First-principles data

CoZn6 (space group Fm-3m) | DFT (r2SCAN) | mean atomic volume: 14.2 Å³ per atom
CoSc6Br10 (space group P-1) | r²SCAN+rVV10 | m*$_{DOS}$ (electrons): 13 mₑ | 300 K effective density of conduction-band states N$_C$: 1.2e+21 cm^-3 | energy distance to the next-lowest conduction band with the same spin orientation: 0.64 eV | hole mass: 8.1 mₑ | hole density-of-states effective mass: 5.8 mₑ | VB effective density of states at 300 K: 3.5e+20 cm^-3
ScTiMo2C3 (space group Cm) | DFT (r2SCAN) | resistivity × MFP, worst axis: 18.1 ×10⁻¹⁶ Ω m²
Ag6Se2S (space group C2/c) | hybrid DFT (HSE06) | theoretical E$_g$^dir: 1.38 eV | theoretical E$_g$ (with SOC): 1.37 eV